r²SCAN gives the Σ9 (110) twist grain boundary in fcc Cu a distance from the center of the largest interstitial hole to the nearest nucleus of 1.94 Å. RPBE//rev-vdW-DF2 gives the reaction cyclo[C(CH2CH3)(SiI)CHCHCHCH]* → (EtCp)* + SiI* on Ru/Si-terminated CsCl-type RuSi(110) a reaction barrier measured from the adsorbed reactant of 0.59 eV. ωB97M-V//ωB97X-D3(BJ) gives the Al⁻ + CF3 channel in DEA to Al(CF3) in the gas phase (remark: not checked against measurements) a thermochemical threshold at 0 K of 2.89 eV. rev-vdW-DF2 predicts that NO adsorbed on the Ru(0001)(2×2)-O surface with O in hcp hollows at 1/4 ML (coverage 0.99 per nm², intact) (remark: not checked against measurements) has an Ead (negative values indicate attraction to the surface) of -2.71 eV. PBE0-D3(BJ) on r2SCAN+rVV10 geometries predicts that one CO2 molecule in a-SiC:H (42 at.% H, Si40C44H60) (at one cell's lowest site, centred 2.49 Å from the nearest atom of the undisturbed glass, closest contact O to H 2.32 Å) (remark: not checked against measurements; the glass is a bond-switching model; for the intact gas, which may also react with the glass) has an insertion energy (from the gas phase, negative when bound) of -0.32 eV. HSE06 + Boltzmann transport with a constant mean free path gives LaNi2Al3 (space group Cmcm) (r2SCAN structure, axes c < b < a) (remark: the same calculation in r2SCAN missed its lab check; the mean Hall coefficient's sign depends on the scattering that is assumed) a 295 K ordinary Hall coeff. (low field, B along a, − for electrons, + for holes) of 3.25 ×10⁻¹⁰ m³/C, a low-field Hall coefficient R0 for H ∥ b at T = 295 K of 1.72 ×10⁻¹⁰ m³/C, a normal Hall coefficient at 295 K in a weak magnetic field parallel to c (negative for n-type conduction) of -7.45 ×10⁻¹⁰ m³/C and a direction-averaged ordinary low-field Hall coefficient RH at 295 K (negative for electrons) of -0.825 ×10⁻¹⁰ m³/C. HSE06 on r2SCAN+rVV10 geometries gives Te-doped monoclinic HfO2 (P21/c) with 3.12% of cation sites substituted (stress-free, one quasi-random Hf31TeO64 cell) (remark: not checked against measurements) an energy relative to the polar orthorhombic Pca2_1 phase of -72.5 meV per formula unit. r2SCAN+rVV10 on rev-vdW-DF2 geometries predicts that an ordered monolayer of the thiol C11H24OS (R-SH → RS* + H*, R = 11-hydroxyundecyl, H* on a surface anion) on clean monoclinic HfO2(-111) (4.58 molecules per nm², 2 per cell) (remark: this kind of calculation missed its lab check; such changes were mostly too negative; protons moved, so the layer isn't quite the equation's product) has a WF shift vs. uncoated substrate (flat-band vacuum-level step) of 0.53 eV. PBEsol on r2SCAN+rVV10 geometries predicts that LaScO3 (perovskite) ((111) film at 0% biaxial strain, space group Pnma, pseudocubic axes a ≤ b ≤ c) (remark: not checked against measurements; functionals give different space groups) has an average Born effective charge of La along the a axis of 3.96 e, a mean Born effective charge Z*bb of La of 4.31 e, a Born effective charge along c averaged over all La ions of 4.31 e, an average Born effective charge of Sc along the a axis of 4.05 e, a mean Born effective charge Z*bb of Sc of 4.06 e and a Born effective charge along c averaged over all Sc ions of 4.06 e. PBEsol on r2SCAN+rVV10 geometries predicts that Y on the Hf sublattice at the 180° domain boundary on (110) in polar orthorhombic Hf0.5Zr0.5O2 (Pca2_1, No. 29) (with the tetragonal pattern reversed and the polar layers in register, cations ordered in planes that alternate along c, charge -1, defect at (0.5, 0.5, 0) of the non-polar parent's cell, one defect per 74 Å² of wall) (remark: not checked against measurements; uncorrected for its images' field, which can attract the wall) has a binding energy of the defect to the domain wall, positive for attraction of 0.091 eV and a defect energy offset between the two domains, magnitude of 0.000 eV. r²SCAN predicts that C on O's site in monoclinic ZrO2 (space group P21/c) (in its lowest form at each charge) (remark: not checked against measurements) has a relaxation volume of the defect with charge +3, electron chemical potential at the VBM of -3.2 Å³ and a trace of the relaxation volume tensor for q = +3, EF at the CBM of -2.8 Å³. binary-encounter-Bethe (BEB) theory on Hartree-Fock orbitals with an ωB97M-V threshold gives gaseous Al(vinyl)2 (name: divinylaluminium) (remark: not checked against measurements) a Maxwellian electron-impact ionization rate coefficient at Te = 2 eV of 1e-15 m³/s, a Maxwellian electron-impact ionization rate coefficient at Te = 3 eV of 5.5e-15 m³/s, a Maxwellian electron-impact ionization rate coefficient at Te = 5 eV of 2.6e-14 m³/s and a Maxwellian electron-impact ionization rate coefficient at Te = 10 eV of 1.1e-13 m³/s. r2SCAN+rVV10 predicts that one Pd atom on free-standing monolayer 1H-MoTe2 with O in place of one Te of the upper face (at the transition state for passing through) has a distance of closest approach between Pd and Te atoms of 2.52 Å and an energy required to deform the sheet of 3.57 eV. r2SCAN ΔSCF on HSE06 geometries predicts that an O atom (bonded to 2 Si at 1.59 to 1.76 Å with an angle of 162°; 2.2 Å from the defect's centre; 2.5 Å into the amorphous Si4O5N2 from the interface) at interstitial H (charge -1; 4.2 Å into the amorphous Si4O5N2 from the interface) in a stack of Si4O5N2 on Si(001) (remark: atoms' shifts narrowly missed their lab check; one small model of the interface) has an O 1s BE shift vs. the same atom without the defect of -1.93 eV. rev-vdW-DF2 gives H2 adsorbed on the N/Ti-terminated TiN(100) surface a d_H–H of the adsorbed species of 0.76 Å. HSE06 on r2SCAN geometries gives an O atom (bonded to 3 In and 1 Zn; 3.30 Å from the defect) at interstitial H (charge -1; as a hydroxyl; nearest metals Zn at 2.3 Å, In at 2.5 Å, In at 2.6 Å, In at 2.7 Å and In at 2.9 Å) in amorphous InGaZnO4 quenched at 270 K/ps (remark: such values missed their lab check; a learned potential made the glass; metals trap two of the electrons, and in HSE06 such forms are almost never as stable as charge +1) an electric quadrupole coupling constant C_Q of the O-17 nucleus of -2.82 MHz.